Computed values

formula & space group & case & method & remark & result \\
\hline
InGaZnO$_4$ in a low-density amorphous state at 5.53 g/cm³ & - & O atom (bonded to 2 In and 1 Ga; 2.53 Å from the defect) at an O vacancy holding one H (charge -1; as H on metal; the missing O was bonded to 2 In and 1 Ga; nearest metals In at 1.4 Å, In at 2.1 Å, Ga at 2.7 Å, Ga at 3.2 Å and Zn at 3.2 Å) & r2SCAN & not checked against measurements; a learned potential made the glass; it may ionize in a larger cell; metals trap two of the electrons, and in HSE06 such forms are almost never as stable as charge +1; without the cell's charged background, about 0.2 eV higher per unit of positive charge; with the core hole its sign may differ & initial-state O 1s binding-energy shift (relative to its element's mean in the defect-free film) -0.46 eV; initial-state O 1s binding-energy shift (relative to the same atom without the defect) -0.08 eV \\
diamond cubic Si & #227 & substitutional Pt atom neighboring H in an interstitial position, charge 0, spin 1/2, about Cs symmetry, nucleus: Si with 3 Si at 2.33 to 2.38 Å, 1 H at 2.35 Å and 1 Pt at 2.37 Å, 2.37 Å from the atom with the most spin, mean of 2 alike & PBEsol on HSE06 geometries & - & net spin on the atom (in its Voronoi cell) 0.124 electrons \\
amorphous-phase SiO$_2$ & - & one H2O molecule & transition-state theory on PBE0-D3(BJ) on r2SCAN+rVV10 geometries & the same calculation in r2SCAN+rVV10 missed its lab check on average over such films; a learned potential made the glass; uncertain by an order of magnitude or more; a real film may be far more permeable; in some cells what the saddle joins is unconfirmed, or the barrier is only a lower bound for its path, or the gas only turns or shifts at the saddle, or one of the path's saddles is unconfirmed, so the barrier may be too low, or the top is approximate, as no saddle converged, or a lower path may be missing & log10 of the permeability in mol/(m s Pa) (dilute gas, 200 °C, median over 5 cells) -18.4; log10 of the permeability in mol/(m s Pa) (dilute gas, 400 °C, median over 5 cells) -17.4; log10 of the permeability in mol/(m s Pa) (dilute gas, 900 °C, median over 5 cells) -16.2 \\
surface reaction SiHF_ads → SiH_ads + F_ads on single-crystal Ru(0001) & - & - & rev-vdW-DF2 & this method missed its lab check; a bond is so stretched that an adsorbate may be little more than its pieces; the barrier may be far too high, as the path may not begin at the reactant's lowest pose & activation barrier from the adsorbed reactant 1.51 eV \\
β-Ga2O3 & C2/m & C on O's site next to N on O's site, charge 0, spin 1/2, on the O site with 3 Ga at a mean 1.87 Å and the O site with 3 Ga at a mean 1.87 Å, about Cs symmetry, nucleus: Ga with 5 O at 1.94 to 2.10 Å and 1 N at 2.06 Å, 2.94 Å from the atom with the most spin & r2SCAN on HSE06 geometries & this charge is never the stable one; the isotropic part lacks core polarization; in a test radical the isotropic part was over 25% off the all-electron value & isotropic ⁶⁹Ga hyperfine coupling a -23.7 MHz; axial ⁶⁹Ga hyperfine coupling b (A∥ = a + 2b) -0.55 MHz \\
the reaction MoCp(CO)2(NO)(g) + 4/3 O3(g) → Mo(s) + 7 CO(g) + 5/2 H2(g) + 1/2 N2(g) & - & - & optB88-vdW//rev-vdW-DF2 & this method missed its lab check, putting depositions too far uphill & electronic reaction energy -3.58 eV; reaction free energy with each gas at 1 bar (200 °C) -9.74 eV; reaction free energy with each gas at 1 bar (300 °C) -10.85 eV; reaction free energy with each gas at 1 bar (400 °C) -11.96 eV \\
gas-phase ion-pair formation e⁻ + TaMe → Ta⁺ + CH3⁻ + e⁻ & - & - & B2GP-PLYP-D3(BJ)//ωB97X-D3(BJ) & not checked against measurements; an atom's spin-orbit lowering may be too small & thermochemical threshold energy at 0 K 10.14 eV \\
hydroxylated m-HfO$_2$($\bar{1}$11) slab with 2.3 singly coordinated and 2.3 bridge-bonded OH groups per nm² of surface & - & surface O atom (bonded to 2 Hf, and to Hf of the adsorbate; 0.7 Å below the adsorbate-free surface's top heavy atom) beside the adsorbed product of the step O-H* + O-Hf(NMe2)3* → (O)2Hf(NMe2)2* + HNMe2 (earlier: Hf(NMe2)4 binds at O-H and loses NMe2 as HNMe2), coverage 0.76 per nm² & r2SCAN on r2SCAN+rVV10 geometries & the product may have lower forms & Bader charge of O (ground state) -1.28 e; Bader charge of O (with the core hole, counting its charge) -0.78 e \\
ZrO$_2$ (Pca2₁) & - & (011) film at +1% biaxial strain & r2SCAN+rVV10 & - & effective coordination number of Zr 6.7; mean bond length of Zr 2.152 Å; effective coordination number of O 3.4; mean bond length of O 2.151 Å \\
surface reaction CH$_2$NH$_2$_ads → CHNH$_2$_ads + H_ads on single-crystal Rh(111) & - & - & rev-vdW-DF2 & this method missed its lab check & activation barrier from the adsorbed reactant 0.49 eV \\
amorphous In-Ga-Zn-O (In:Ga:Zn = 1:3:2) & - & hydroxyl's O at an O vacancy holding two H (charge +2) & LAK on r2SCAN geometries & such values missed their lab check; a learned potential made the glass; some sites include a lasting rearrangement of the glass & size of the quadrupole coupling C_Q of ¹⁷O (mean over 6 sites) 6.74 MHz; size of the quadrupole coupling C_Q of ¹⁷O (lowest of 6 sites) 6.09 MHz; size of the quadrupole coupling C_Q of ¹⁷O (highest of 6 sites) 7.60 MHz; scatter (1σ) of the size of the quadrupole coupling C_Q of ¹⁷O (over 6 sites) 0.65 MHz \\
Pt(111) + 3.7 F nm⁻² (terrace) & - & etch step *PtF3 + *F → PtF4(g) (the Pt is an adatom, and takes F from the terrace), 1.07 nm² cell & transition-state theory on rev-vdW-DF2//r2SCAN+rVV10 & not checked against measurements; its electronic state is in doubt; the products lie above the transition state & log10 of the rate constant of crossing the barrier in s⁻¹ (25 °C) 2.7; log10 of the rate constant of crossing the barrier in s⁻¹ (250 °C) 7.1; log10 of the rate constant of crossing the barrier in s⁻¹ (600 °C) 9.5 \\
SrSnO$_3$ crystallized in a perovskite lattice & - & (001) film at 0% biaxial strain, space group Pnma, pseudocubic axes a ≤ b & PBEsol on r2SCAN+rVV10 geometries & this method missed its lab check & optical permittivity along a 4.44; optical permittivity along b 4.43; optical permittivity along c 4.44 \\
the aqueous equilibrium [MoO3(OH)]⁻ + C2H5NO2 ⇌ [MoO3(C2H4NO2)(H2O)]⁻ & - & ligand, in any protonation state: glycinate & ωB97M-V/C-PCM//B3LYP-D4 with no outer waters & not checked against measurements, and ωB97M-V/SMD's mean absolute error on binding constants is 8.1 log units & log10 of the equilibrium constant at 25 °C 0.7 \\
amorphous In-Ga-Zn oxide (In:Ga:Zn = 4:1:1) & - & O atom (bonded to 4 In; 2.75 Å from the defect) at an O vacancy holding one H (charge -1; as H on metal; the missing O was bonded to 4 In; nearest metals In at 1.8 Å, In at 2.0 Å, In at 2.6 Å, In at 2.8 Å and In at 3.4 Å) & LAK on r2SCAN geometries & such values missed their lab check; a learned potential made the glass; it may ionize in a larger cell; metals trap two of the electrons, and in HSE06 such forms are almost never as stable as charge +1 & quadrupole coupling C_Q of ¹⁷O -1.58 MHz \\